Relaxed structures from a DFT study of interstitial C at the C core of the 90° Shockley partial in SiC (F-43m)

They can include metastable forms and reference structures, such as a clean host or a free molecule. Learned potentials proposed many of the starting structures, and made any amorphous part.

The defect in the dipole's cell (C289Si288, charge +2), relaxed in r2SCAN:
577
Lattice="15.0888 -15.1411 0.0158 16.9147 15.1411 -0.0209 0 0 12.3218" pbc="T T T"
Si 17.464 -12.285 0.013
C 12.072 -10.397 0.01
Si 13.85 -9.768 0.009
C 8.451 -7.873 0.013
C 13.828 -7.875 0.007
Si 15.609 -7.252 0.006
C 15.64 -5.361 0.006
Si 22.66 -4.832 0.004
Si 6.6 -4.702 0.01
Si 17.424 -4.739 0.004
C 22.665 -2.973 0.007
C 27.815 -2.863 0.007
C 6.525 -2.807 0.006
C 12.187 -2.817 0.002
C 17.534 -2.848 0.005
Si 24.392 -2.347 0.02
Si 2.876 -2.202 0.011
Si 14.026 -2.194 0.004
Si 19.336 -2.237 -0.001
C 24.432 -0.518 0.041
C 2.628 -0.311 0.03
C 14.285 -0.308 0.006
Si 0.818 0.325 0.006
Si 16.092 0.327 -0.003
Si 6.049 0.365 0.024
C 21.771 2.111 0.008
C 16.281 2.215 0
C 27.295 2.202 -0.006
Si 23.622 2.743 0.027
Si 18.089 2.841 0
Si 12.824 2.909 -0.002
C 18.158 4.731 0
C 23.582 4.67 0.015
C 12.864 4.774 0
Si 19.959 5.343 0.004
Si 25.376 5.348 -0.002
Si 14.628 5.388 -0.002
C 9.338 7.245 -0.011
C 19.97 7.244 -0.001
C 14.631 7.267 -0.002
Si 11.101 7.859 0
Si 16.399 7.894 -0.005
Si 21.759 7.878 0.002
C 11.073 9.725 0.007
C 16.358 9.782 -0.009
C 21.732 9.782 -0.006
Si 12.812 10.388 -0.004
Si 18.126 10.408 -0.01
C 18.03 12.299 -0.015
Si 14.458 12.93 -0.017
Si 10.921 0.508 0.123
Si 8.799 0.513 1.183
C 20.034 -10.371 1.531
Si 16.511 -9.771 1.548
C 11.145 -7.862 1.547
C 16.488 -7.887 1.547
C 21.774 -7.886 1.536
Si 18.254 -7.263 1.544
Si 23.544 -7.296 1.542
Si 12.939 -7.239 1.548
C 18.274 -5.385 1.546
C 23.532 -5.442 1.547
C 7.549 -5.3 1.546
C 12.966 -5.341 1.548
Si 20.041 -4.789 1.546
Si 9.364 -4.663 1.51
Si 14.768 -4.725 1.547
C 14.871 -2.832 1.549
C 9.404 -2.731 1.454
Si 11.326 -2.154 1.527
Si 16.686 -2.205 1.539
C 16.932 -0.319 1.526
Si 18.763 0.303 1.501
Si 24.936 0.277 1.54
Si 30.192 0.327 1.528
C 3.266 2.227 1.536
C 13.644 2.228 1.539
C 18.975 2.19 1.529
C 8.45 2.321 1.47
Si 20.821 2.782 1.533
Si 26.381 2.833 1.549
Si 4.985 2.904 1.517
Si 15.426 2.858 1.538
Si 10.203 2.954 1.527
C 15.494 4.744 1.538
C 20.862 4.69 1.536
C 26.295 4.726 1.538
C 10.22 4.8 1.535
Si 6.698 5.399 1.508
Si 11.989 5.394 1.538
Si 17.277 5.37 1.536
C 22.675 7.238 1.541
C 11.983 7.26 1.542
C 17.29 7.261 1.535
Si 13.744 7.889 1.536
Si 19.072 7.886 1.535
C 13.703 9.771 1.534
C 19.04 9.784 1.532
Si 15.458 10.407 1.53
Si 20.82 10.423 1.532
C 15.364 12.295 1.522
Si 17.11 12.933 1.523
C 16.902 14.825 1.522
C 13.068 -12.921 1.552
Si 14.829 -12.288 1.554
C 14.748 -10.401 1.55
Si 11.168 -9.765 1.553
Si 7.548 -7.234 1.555
Si 25.282 -4.823 1.562
C 20.106 -2.913 1.554
C 25.241 -2.949 1.57
C 3.825 -2.818 1.555
Si 21.866 -2.376 1.572
Si 5.609 -2.154 1.568
Si 26.942 -2.238 1.552
C 5.339 -0.264 1.613
C 11.732 -0.293 1.587
C 26.736 -0.343 1.553
Si 3.479 0.344 1.565
Si 13.491 0.341 1.555
C 24.59 2.14 1.583
Si 22.672 5.309 1.551
C 22.274 -0.539 1.752
C 23.625 -0.476 2.631
C 9.088 -0.277 2.913
Si 8.592 -2.113 3.028
Si 7.583 2.952 3.019
C 7.583 4.802 3.044
C 15.725 -12.925 3.095
Si 17.471 -12.285 3.095
C 12.076 -10.396 3.093
C 17.4 -10.404 3.089
Si 13.853 -9.767 3.091
Si 19.152 -9.765 3.082
C 8.445 -7.882 3.094
C 13.829 -7.876 3.088
C 19.129 -7.895 3.083
Si 15.609 -7.253 3.087
Si 20.89 -7.288 3.081
Si 10.24 -7.225 3.084
C 15.637 -5.364 3.086
C 20.89 -5.431 3.087
C 10.254 -5.299 3.072
Si 22.655 -4.882 3.097
Si 12.077 -4.701 3.087
Si 17.417 -4.742 3.085
Si 6.651 -4.647 3.091
C 22.652 -3.053 3.108
C 17.51 -2.854 3.086
C 27.833 -2.869 3.08
C 12.155 -2.8 3.096
C 6.645 -2.675 3.091
Si 24.342 -2.433 3.086
Si 2.869 -2.203 3.089
Si 14.012 -2.19 3.089
Si 19.289 -2.241 3.083
C 19.493 -0.351 3.074
C 2.635 -0.31 3.091
C 14.28 -0.304 3.106
C 29.366 -0.316 3.072
Si 0.833 0.326 3.079
Si 16.091 0.327 3.081
Si 21.252 0.254 3.076
Si 27.566 0.325 3.066
Si 10.864 0.358 3.097
C 21.679 2.12 3.089
C 11.016 2.244 3.061
C 16.284 2.214 3.075
C 27.306 2.211 3.086
C 5.83 2.345 3.069
Si 23.59 2.692 3.121
Si 18.089 2.84 3.068
Si 12.792 2.866 3.074
Si 29.08 2.855 3.077
C 23.571 4.637 3.098
C 12.846 4.746 3.077
C 18.162 4.733 3.072
Si 19.962 5.349 3.072
Si 25.368 5.335 3.08
Si 9.345 5.405 3.07
Si 14.619 5.373 3.076
C 9.337 7.259 3.075
C 14.625 7.256 3.074
C 19.979 7.256 3.072
Si 11.101 7.87 3.082
Si 16.396 7.887 3.074
Si 21.775 7.893 3.075
C 11.074 9.74 3.089
C 16.356 9.776 3.069
C 21.763 9.821 3.071
Si 12.82 10.386 3.074
Si 18.123 10.405 3.07
C 18.026 12.296 3.064
Si 14.472 12.931 3.062
Si 6.004 0.501 3.201
C 23.49 -0.341 4.035
Si 8.12 0.517 4.271
C 13.067 -12.926 4.64
Si 14.83 -12.29 4.638
C 14.747 -10.402 4.633
C 20.035 -10.367 4.631
Si 11.16 -9.772 4.631
Si 16.512 -9.771 4.63
C 11.141 -7.868 4.624
C 16.489 -7.886 4.628
C 21.779 -7.884 4.62
Si 18.256 -7.259 4.624
Si 23.547 -7.29 4.635
Si 7.544 -7.237 4.633
Si 12.936 -7.244 4.626
C 18.276 -5.38 4.626
C 23.539 -5.435 4.641
C 7.547 -5.305 4.631
C 12.964 -5.348 4.623
Si 20.044 -4.781 4.625
Si 25.281 -4.799 4.643
Si 9.361 -4.667 4.625
Si 14.764 -4.729 4.625
C 20.107 -2.899 4.627
C 25.236 -2.9 4.648
C 3.81 -2.835 4.623
C 14.866 -2.839 4.626
C 9.397 -2.734 4.624
Si 21.869 -2.368 4.636
Si 5.58 -2.158 4.628
Si 16.671 -2.207 4.624
Si 26.953 -2.245 4.609
C 22.126 -0.467 4.562
C 26.725 -0.356 4.559
C 16.901 -0.32 4.625
Si 3.427 0.338 4.646
Si 13.434 0.347 4.646
Si 18.69 0.315 4.617
Si 30.208 0.324 4.609
C 3.263 2.227 4.624
C 13.635 2.228 4.619
C 18.946 2.199 4.614
C 8.442 2.321 4.555
Si 20.778 2.814 4.612
Si 26.37 2.821 4.633
Si 4.984 2.909 4.623
Si 10.199 2.911 4.597
Si 15.424 2.853 4.616
C 15.493 4.74 4.616
C 20.845 4.709 4.615
C 26.285 4.716 4.621
C 10.217 4.773 4.605
Si 22.657 5.318 4.623
Si 6.701 5.399 4.595
Si 11.984 5.384 4.616
Si 17.277 5.366 4.614
C 22.669 7.242 4.616
C 11.982 7.254 4.618
C 17.289 7.257 4.613
Si 13.745 7.881 4.614
Si 19.071 7.882 4.613
C 13.708 9.759 4.609
C 19.036 9.777 4.609
Si 15.461 10.401 4.609
Si 20.816 10.414 4.61
C 15.369 12.29 4.603
Si 17.116 12.931 4.607
C 16.922 14.826 4.606
Si 11.288 -2.156 4.652
C 5.187 -0.288 4.68
C 11.57 -0.268 4.693
C 24.57 2.121 4.709
Si 24.998 0.273 5.028
C 7.826 -0.288 5.982
C 27.829 -2.901 6.147
Si 8.319 -2.148 6.101
C 19.545 -0.338 6.131
C 29.362 -0.332 6.139
Si 21.365 0.269 6.125
Si 27.567 0.271 6.112
C 21.664 2.153 6.141
C 5.879 2.254 6.148
Si 7.59 2.937 6.106
C 7.582 4.789 6.129
Si 9.347 5.388 6.145
Si 12.821 10.369 6.147
C 18.032 12.296 6.149
Si 14.466 12.913 6.14
C 15.725 -12.925 6.179
Si 17.469 -12.282 6.177
C 12.06 -10.41 6.173
C 17.402 -10.398 6.17
Si 13.843 -9.774 6.172
Si 19.151 -9.745 6.164
C 8.442 -7.883 6.175
C 13.822 -7.88 6.168
C 19.137 -7.873 6.164
Si 15.605 -7.254 6.168
Si 20.903 -7.261 6.161
Si 10.24 -7.24 6.165
C 15.634 -5.364 6.167
C 20.919 -5.387 6.165
C 10.267 -5.327 6.153
Si 22.69 -4.8 6.18
Si 6.599 -4.702 6.17
Si 12.083 -4.715 6.164
Si 17.417 -4.739 6.166
C 22.738 -2.908 6.181
C 6.525 -2.807 6.167
C 12.182 -2.821 6.164
C 17.511 -2.849 6.164
Si 2.879 -2.203 6.174
Si 14.018 -2.197 6.167
Si 19.296 -2.225 6.163
C 2.637 -0.312 6.197
C 14.275 -0.311 6.169
Si 0.832 0.325 6.178
Si 16.073 0.326 6.162
Si 6.05 0.365 6.186
C 16.275 2.213 6.16
C 27.275 2.163 6.17
C 11.07 2.348 6.153
Si 18.079 2.843 6.158
Si 23.527 2.754 6.2
Si 29.058 2.838 6.162
Si 12.827 2.907 6.158
C 18.156 4.732 6.158
C 23.55 4.674 6.169
C 12.866 4.773 6.158
Si 19.954 5.349 6.159
Si 25.353 5.332 6.161
Si 14.631 5.386 6.158
C 9.34 7.241 6.151
C 19.968 7.247 6.156
C 14.632 7.264 6.156
Si 11.099 7.865 6.158
Si 16.401 7.889 6.155
Si 21.758 7.878 6.156
C 11.069 9.738 6.167
C 16.36 9.777 6.152
C 21.731 9.782 6.151
Si 18.128 10.405 6.152
Si 24.503 -2.316 6.289
Si 10.924 0.506 6.287
C 25.052 -0.499 6.768
Si 8.802 0.511 7.342
C 26.574 -0.489 7.499
C 9.404 -2.732 7.616
C 22.101 -0.391 7.64
C 8.452 2.319 7.63
C 13.063 -12.932 7.712
Si 14.825 -12.292 7.715
C 14.744 -10.405 7.711
C 20.035 -10.371 7.693
Si 11.135 -9.8 7.713
Si 16.509 -9.771 7.709
C 11.129 -7.884 7.708
C 16.489 -7.886 7.706
C 21.774 -7.888 7.696
Si 12.928 -7.252 7.709
Si 18.257 -7.255 7.705
Si 23.544 -7.301 7.703
Si 7.545 -7.233 7.716
C 23.536 -5.455 7.707
C 12.959 -5.35 7.709
C 18.28 -5.374 7.703
C 7.548 -5.3 7.707
Si 20.051 -4.762 7.704
Si 9.364 -4.664 7.671
Si 14.762 -4.73 7.709
C 20.122 -2.878 7.697
C 3.826 -2.82 7.717
C 14.862 -2.836 7.712
Si 21.889 -2.281 7.705
Si 26.954 -2.326 7.702
Si 5.609 -2.155 7.73
Si 11.326 -2.154 7.691
Si 16.674 -2.206 7.707
C 16.907 -0.318 7.703
Si 3.483 0.343 7.73
Si 13.494 0.339 7.724
Si 18.717 0.312 7.689
Si 30.179 0.317 7.686
C 3.269 2.226 7.699
C 13.647 2.227 7.702
C 18.952 2.197 7.699
Si 26.27 2.733 7.705
Si 20.784 2.809 7.703
Si 4.987 2.904 7.678
Si 15.429 2.856 7.706
Si 10.204 2.952 7.687
C 15.496 4.743 7.701
C 20.847 4.707 7.702
C 26.246 4.668 7.696
C 10.221 4.797 7.695
Si 22.655 5.33 7.713
Si 6.698 5.399 7.668
Si 11.989 5.391 7.696
Si 17.279 5.367 7.702
C 22.668 7.249 7.7
C 11.984 7.255 7.698
C 17.29 7.258 7.699
Si 13.744 7.884 7.697
Si 19.073 7.883 7.699
C 13.703 9.763 7.695
C 19.04 9.781 7.695
Si 15.458 10.4 7.691
Si 20.821 10.421 7.693
C 15.361 12.287 7.684
Si 17.107 12.929 7.686
C 16.894 14.822 7.686
Si 25.283 -4.844 7.753
C 25.256 -3.006 7.813
C 5.341 -0.265 7.776
C 11.736 -0.294 7.752
C 24.368 2.109 7.775
Si 23.852 0.24 7.947
C 9.088 -0.277 9.073
Si 27.411 0.274 9.145
C 12.057 -10.417 9.249
C 17.399 -10.404 9.248
Si 13.84 -9.778 9.249
Si 19.15 -9.764 9.242
C 13.823 -7.884 9.247
C 19.128 -7.894 9.242
Si 15.605 -7.256 9.246
Si 20.889 -7.283 9.238
Si 10.238 -7.228 9.244
C 15.637 -5.366 9.245
C 20.891 -5.427 9.239
C 10.254 -5.3 9.233
Si 22.654 -4.862 9.237
Si 12.076 -4.702 9.249
Si 17.419 -4.739 9.244
C 22.656 -3.039 9.222
C 17.517 -2.851 9.242
Si 19.303 -2.23 9.238
Si 8.592 -2.112 9.189
C 19.535 -0.342 9.232
C 29.278 -0.33 9.186
Si 0.824 0.324 9.24
Si 21.327 0.262 9.193
C 11.016 2.243 9.222
C 16.288 2.214 9.248
C 27.255 2.17 9.216
C 5.831 2.344 9.23
Si 29.045 2.827 9.221
Si 7.583 2.949 9.179
Si 12.792 2.866 9.236
C 12.846 4.745 9.237
C 18.164 4.731 9.244
C 7.582 4.798 9.203
Si 19.964 5.347 9.249
Si 25.357 5.335 9.24
Si 9.344 5.399 9.23
Si 14.619 5.374 9.24
C 9.337 7.249 9.234
C 14.624 7.257 9.239
C 19.98 7.255 9.241
Si 11.104 7.849 9.245
Si 16.395 7.887 9.237
Si 21.774 7.897 9.241
C 16.354 9.775 9.234
C 21.763 9.822 9.234
Si 12.816 10.37 9.242
Si 18.122 10.404 9.233
C 18.022 12.295 9.227
Si 14.455 12.922 9.218
C 15.723 -12.927 9.253
Si 17.47 -12.286 9.255
C 8.444 -7.881 9.253
Si 6.651 -4.646 9.253
C 27.829 -2.889 9.256
C 12.156 -2.801 9.259
C 6.645 -2.674 9.253
Si 24.337 -2.358 9.337
Si 2.866 -2.205 9.251
Si 14.015 -2.19 9.256
C 2.629 -0.311 9.253
C 14.287 -0.304 9.28
Si 16.104 0.327 9.265
Si 10.864 0.358 9.259
C 21.664 2.148 9.256
Si 18.095 2.837 9.25
Si 23.532 2.777 9.303
C 23.549 4.689 9.268
C 11.082 9.7 9.259
Si 6.005 0.499 9.364
C 23.823 -0.532 9.679
Si 8.12 0.516 10.431
C 22.333 -0.535 10.533
Si 21.881 -2.358 10.745
C 26.714 -0.354 10.741
Si 30.149 0.318 10.749
C 8.441 2.32 10.716
C 13.051 -12.93 10.783
Si 14.819 -12.296 10.789
C 14.741 -10.407 10.79
C 20.032 -10.37 10.79
Si 11.161 -9.77 10.789
Si 16.507 -9.774 10.788
C 11.144 -7.865 10.783
C 16.486 -7.889 10.787
C 21.773 -7.889 10.778
Si 18.253 -7.262 10.783
Si 23.541 -7.293 10.787
Si 7.547 -7.232 10.794
Si 12.938 -7.243 10.786
C 18.275 -5.383 10.783
C 23.529 -5.442 10.789
C 7.549 -5.302 10.792
C 12.968 -5.346 10.784
Si 20.044 -4.782 10.778
Si 25.283 -4.83 10.801
Si 9.362 -4.665 10.785
Si 14.77 -4.727 10.786
C 25.243 -2.979 10.821
C 20.113 -2.905 10.773
C 3.809 -2.835 10.784
C 14.879 -2.837 10.788
C 9.398 -2.733 10.785
Si 26.925 -2.251 10.783
Si 5.579 -2.158 10.789
Si 11.29 -2.154 10.814
Si 16.693 -2.206 10.789
C 5.185 -0.289 10.841
C 16.956 -0.32 10.802
Si 3.425 0.338 10.806
Si 13.436 0.349 10.811
Si 18.785 0.303 10.803
Si 24.917 0.283 10.846
C 3.261 2.226 10.783
C 13.634 2.23 10.782
C 18.972 2.192 10.797
C 24.572 2.161 10.811
Si 20.809 2.787 10.803
Si 26.358 2.827 10.777
Si 4.983 2.907 10.783
Si 10.197 2.911 10.758
Si 15.425 2.855 10.782
C 15.492 4.743 10.78
C 20.858 4.696 10.796
C 26.292 4.724 10.775
C 10.216 4.772 10.767
Si 22.661 5.333 10.802
Si 6.699 5.396 10.753
Si 11.984 5.379 10.779
Si 17.277 5.367 10.781
C 11.984 7.244 10.784
C 17.288 7.258 10.777
C 22.67 7.251 10.787
Si 13.742 7.883 10.781
Si 19.071 7.881 10.779
C 13.704 9.764 10.782
C 19.036 9.777 10.772
Si 15.456 10.406 10.773
Si 20.815 10.414 10.773
C 15.359 12.297 10.765
Si 17.106 12.933 10.765
C 16.887 14.826 10.754
C 11.57 -0.267 10.855
C 7.827 -0.287 12.144
C 15.717 -12.926 12.333
C 17.398 -10.402 12.33
Si 19.147 -9.751 12.323
C 19.129 -7.883 12.324
Si 20.893 -7.275 12.319
Si 10.248 -7.231 12.324
C 20.897 -5.412 12.324
C 10.271 -5.321 12.313
Si 12.088 -4.71 12.324
Si 8.32 -2.147 12.262
C 19.72 -0.364 12.316
C 29.342 -0.318 12.31
Si 21.711 0.201 12.301
Si 27.54 0.309 12.295
C 5.878 2.254 12.308
C 11.067 2.349 12.315
Si 29.071 2.849 12.311
Si 7.588 2.938 12.267
C 7.581 4.789 12.289
Si 9.345 5.391 12.305
